DFT results

Compound, Symmetry, Method, Result, measured
orthorhombic EuFeOSe, Cmc2₁, r2SCAN shifted to the HSE06 gap, index of refraction along a at a wavelength of 589 nm 3.98; index of refraction along b at a wavelength of 589 nm 3.49; RI at 589 nm (along c) 3.46, -
triclinic Cu(NO₃)₂·6H₂O, P1̄, r2SCAN+rVV10 shifted to the HSE06 gap, refractive index at 589 nm approximately along c* 1.44; refractive index at 589 nm in a direction 7° from the a axis 1.58; principal refractive index at 589 nm (3° from b) 1.62, -
orthorhombic rubidium beryllium chloride RbBeCl₃, Cmc2₁, r2SCAN+rVV10 shifted to the HSE06 gap, index of refraction along a at a wavelength of 589 nm 1.67; index of refraction along b at a wavelength of 589 nm 1.65; RI at 589 nm (along c) 1.66, -
YMnW2O8, P-1, r2SCAN+U shifted to the HSE06 gap, principal refractive index at 589 nm (8° from b) 2.31; principal refractive index at 589 nm (axis inclined 37° to c) 2.40; refractive index at 589 nm in a direction 42° from the a axis 2.45, -
triclinic C₁₆H₁₂N₂S₄, P1̄, r2SCAN+rVV10 shifted to the HSE06 gap, refractive index at 589 nm for light polarized almost perpendicular to the bc plane 1.62; principal refractive index at 589 nm (axis inclined 21° to c) 2.06; principal refractive index at 589 nm (10° from b) 2.39, -
trigonal ordered Cs₀.₅K₁.₅NaBi, P3m1, r2SCAN+rVV10 shifted to the HSE06 gap, n_⊥c (λ = 589 nm) 3.19; RI at 589 nm (along c) 3.06, -
orthorhombic MgMn₂(PO₄)₂, Amm2, r2SCAN+U shifted to the HSE06 gap, index of refraction along a at a wavelength of 589 nm 1.71; index of refraction along b at a wavelength of 589 nm 1.71; RI at 589 nm (along c) 1.72, -
olivine-type CaMnSiO₄, -, r2SCAN+U shifted to the HSE06 gap, index of refraction along a at a wavelength of 589 nm 1.72; index of refraction along b at a wavelength of 589 nm 1.73; RI at 589 nm (along c) 1.73, "refractive index 1.723 (glaucochroite, olivine type, at 589 nm, middle principal value, synthetic), refractive index 1.723 (glaucochroite, at 589 nm, middle principal value)"
trigonal barium lanthanum neptunium oxide BaLaNpO₆, P3̄1c, r2SCAN shifted to the HSE06 gap, n_⊥c (λ = 589 nm) 2.09; RI at 589 nm (along c) 1.92, -
triclinic lithium silver nickel chloride Li₂AgNiCl₆, P1, r2SCAN+U shifted to the HSE06 gap, refractive index at 589 nm in a direction 63° from the a axis 1.82; principal refractive index at 589 nm (axis inclined 47° to c) 2.75; principal refractive index at 589 nm (29° from b) 2.80, -
monoclinic lanthanum actinium sulfide LaAcS₄, Cm, r2SCAN+rVV10 shifted to the HSE06 gap, index of refraction along b at a wavelength of 589 nm 2.42; principal refractive index at 589 nm (axis inclined 48° to c) 2.43; refractive index at 589 nm in a direction 39° from the a axis 2.84, -
monoclinic potassium lead chloride K₂Pb₃Cl₈, C2/m, r2SCAN+rVV10 shifted to the HSE06 gap, refractive index at 589 nm in a direction 9° from the a axis 1.85; refractive index at 589 nm approximately along c* 1.86; index of refraction along b at a wavelength of 589 nm 1.87, -
tetragonal Rb₂MnSiTe₄, I4̄2m, r2SCAN+rVV10 shifted to the HSE06 gap, n_⊥c (λ = 589 nm) 2.57; RI at 589 nm (along c) 2.89, -
triclinic C₂₀H₂₀N₄O₆S₂, P1̄, r2SCAN+rVV10 shifted to the HSE06 gap, refractive index at 589 nm in a direction 40° from the a axis 1.58; principal refractive index at 589 nm (axis inclined 32° to c) 1.95; principal refractive index at 589 nm (10° from b) 2.10, -
triclinic C₁₅H₁₇N₃, P1̄, r2SCAN+rVV10 shifted to the HSE06 gap, principal refractive index at 589 nm (26° from b) 1.69; principal refractive index at 589 nm (axis inclined 60° to c) 1.86; principal refractive index at 589 nm (axis inclined 31° to c) 2.01, -
monoclinic Sn₂P₂O₇, C2/c, r2SCAN+rVV10 shifted to the HSE06 gap, refractive index along c* at a wavelength of 589 nm 1.86; index of refraction along a at a wavelength of 589 nm 2.09; index of refraction along b at a wavelength of 589 nm 2.15, -